Calculations on Al3In2P3Sb2 (space group Cm) with PBE (remark: doubtful) yield a harmonic mean of the directional hole effective masses of 0.180 m_e. With PBE, we obtain for Zn8S4Se3Te (space group Pm) a harmonic mean of the directional hole effective masses of 0.299 m_e. With PBE+D3(BJ), we obtain for a two-dimensional crystal of MgSn2O3 (space group C2/m) (N = 2 layers) a harmonic mean of the directional hole effective masses of 1.719 m_e. Calculations on WMoS2Se2 (space group Pm) with PBE yield a harmonic mean of the directional hole effective masses of 0.821 m_e. With LDA, we obtain for InGaB2N4 (space group Pm) a harmonic mean of the directional hole effective masses of 0.708 m_e. With PBE, we obtain for Hf4Sn2SiGeO16 (space group P-4m2) a harmonic mean of the directional hole effective masses of 1.544 m_e. With r²SCAN+D3(BJ), we obtain for Al6NP2As3 (space group Cm) a harmonic mean of the directional hole effective masses of 0.402 m_e. Calculations on Hf4Ti2SiGeO16 (space group Pmmm) with PBE yield a harmonic mean of the directional hole effective masses of 1.919 m_e. Calculations on a sheet of 2H-MoTe2 (space group P63/mmc) (2 layers) with r²SCAN+rVV10 (remark: doubtful: two programs disagree under rev-vdW-DF2) yield a harmonic mean of the directional hole effective masses of 0.622 m_e. With rev-vdW-DF2, we obtain for ordered MoSe1.4Te0.6 (space group Cm) a harmonic mean of the directional hole effective masses of 0.969 m_e. With LDA, we obtain for a sheet of CdSnI3Br (space group Cm) (1 layer) a harmonic mean of the directional hole effective masses of 0.709 m_e. With revPBE, we obtain for ordered Sn0.25Si0.75S2 (space group C2) a harmonic mean of the directional hole effective masses of 1.746 m_e and a formation energy referenced to the I-42d phases of SnS2 and SiS2 of -2.927 meV atom⁻¹. Calculations on a two-dimensional crystal of ordered InSe0.5S0.5 (space group P3m1) (thickness 1 layer) with PBE+D3(BJ) yield a harmonic mean of the directional hole effective masses of 4.000 m_e. Calculations on MgTaVO6 (space group Amm2) with PBEsol (remark: doubtful) yield a harmonic mean of the directional hole effective masses of 3.488 m_e. Calculations on SrPbO3 (space group Imma) with r2SCAN (remark: doubtful) yield a harmonic mean of the directional hole effective masses of 0.735 m_e. Calculations on a sheet of In3GaTe4 (space group Pm) (2 layers) with r²SCAN+D3(BJ) yield a harmonic mean of the directional hole effective masses of 1.802 m_e. Calculations on WMoSTe3 (space group C2/m) with r2SCAN yield a harmonic mean of the directional hole effective masses of 1.441 m_e. Calculations on ilmenite-type CaSnO3 with PBEsol+U (remark: doubtful) yield a harmonic mean of the directional hole effective masses of 2.190 m_e. With revPBE, we obtain for Cu2InAlO4 (space group Pnnm) (remark: doubtful) a harmonic mean of the directional hole effective masses of 3.108 m_e. With PBE+D3(BJ), we obtain for a two-dimensional crystal of BiSbSe2Te (space group R-3m) (N = 2 layers) a harmonic mean of the directional hole effective masses of 0.306 m_e. With mBJ, we obtain for HfGeSi4N8 (space group Pm) (remark: doubtful) a harmonic mean of the directional hole effective masses of 1.957 m_e. With AM05, we obtain for ScAlO3 (space group C2/m) (remark: doubtful) a harmonic mean of the directional hole effective masses of 2.132 m_e. Calculations on Al8AsP3Sb4 (space group I-4m2) with r²SCAN+D3(BJ) yield a harmonic mean of the directional hole effective masses of 0.254 m_e and a formation energy referenced to the P-4m2 phases of Al2AsSb and Al2PSb of 1.322 meV atom⁻¹. With r2SCAN, we obtain for orthorhombic-II ZrO2 a harmonic mean of the directional hole effective masses of 1.210 m_e. Calculations on Cd6Hg2MgZnTe10 (space group Pm) with PBE (remark: doubtful: the gap is so narrow that the bands may be inverted) yield a harmonic mean of the directional hole effective masses of 0.086 m_e. Calculations on a two-dimensional crystal of ordered Sn0.5Ge0.5Se (space group Pmc21) (thickness 1 layer) with rev-vdW-DF2 yield a harmonic mean of the directional hole effective masses of 0.204 m_e. Calculations on Cs2H4AsPO8 (space group Pm) with r2SCAN (remark: doubtful) yield a harmonic mean of the directional hole effective masses of 6.580 m_e. With r²SCAN+D3(BJ), we obtain for a sheet of W3S5Se (space group Cm) (2 layers) a harmonic mean of the directional hole effective masses of 1.035 m_e. With PBE, we obtain for CsRbNi2Cl6 (space group P-6m2) (remark: doubtful) a harmonic mean of the directional hole effective masses of 1.842 m_e. Calculations on ordered Sn0.5Si0.5O2 (space group C2) with r2SCAN yield a harmonic mean of the directional hole effective masses of 2.370 m_e. With r²SCAN+rVV10, we obtain for a two-dimensional crystal of SiS2 (space group P21/c) (N = 2 layers) a harmonic mean of the directional hole effective masses of 1.254 m_e. Calculations on ZnSiO3 (space group C2/m) with WC (remark: doubtful) yield a harmonic mean of the directional hole effective masses of 1.971 m_e.